DFT results

DFT (r2SCAN) gives CrPd6Zn5 [Cmmm] a resistivity–mean free path product along the worst axis of 36.2 ×10⁻¹⁶ Ω m².